Computed values

Crystal	Space group	Functional	Electron λ_mfp (300 K, r2SCAN) [nm]
Nb5Sb4	I4/m	phonons alone in r²SCAN, at 300 K	5.1
Sc5HfN5	C2/m	phonons alone in r²SCAN, at 300 K	9.8
titanium molybdenum boride (TiMoB)	No. 63	phonons alone in r²SCAN, at 300 K	9.7
Zr2BS	P63/mmc	phonons alone in r²SCAN, at 300 K	5.9
Ca-In-Sn compound Ca₂In₃Sn₃	No. 166	phonons alone in r²SCAN, at 300 K	5.8
Ba3Sn2N2	P21/m	phonons alone in r²SCAN, at 300 K	11.0
Pd5TlP	P4/mmm	phonons alone in r²SCAN, at 300 K	26.0
niobium gallium carbide (Nb₈GaC₄)	No. 12	phonons alone in r²SCAN, at 300 K	3.0
Sc-Ni-Sn compound ScNiSn	No. 62	phonons alone in r²SCAN, at 300 K	6.4
Ni-Rh-Al compound Ni₃RhAl₄	No. 123	phonons alone in r²SCAN, at 300 K	19.7
Hf-Pd-Pb compound HfPd₁₅Pb₄	No. 123	phonons alone in r²SCAN, at 300 K	13.8
Y-Ni-Cu compound Y₂Ni₅Cu₅	No. 47	phonons alone in r²SCAN, at 300 K	9.1
C4 O3 Zr8	No. 12	phonons alone in r²SCAN, at 300 K	4.5
titanium aluminum boride (Ti₂AlB₂)	No. 187	phonons alone in r²SCAN, at 300 K	12.9
zirconium germanide (Zr₂Ge)	No. 189	phonons alone in r²SCAN, at 300 K	6.0
scandium sulfide (Sc₃S₄)	No. 139	phonons alone in r²SCAN, at 300 K	9.3
Hf3ZnO	Cmcm	phonons alone in r²SCAN, at 300 K	3.5
titanium niobium carbide (TiNb₂C₂)	No. 15	phonons alone in r²SCAN, at 300 K	2.8
calcium copper silicide (Ca₂CuSi)	No. 38	phonons alone in r²SCAN, at 300 K	8.4
Ti-Nb-Mo compound TiNb₄Mo₃	No. 47	phonons alone in r²SCAN, at 300 K	5.1
LaTh3Sb4	Cmmm	phonons alone in r²SCAN, at 300 K	7.7
As1 N2 Th2	No. 164	phonons alone in r²SCAN, at 300 K	2.0
neodymium tantalum silicide (Nd₂Ta₃Si₄)	No. 14	phonons alone in r²SCAN, at 300 K	4.2
Li-Pd-Al compound LiPd₆Al	No. 225	phonons alone in r²SCAN, at 300 K	5.5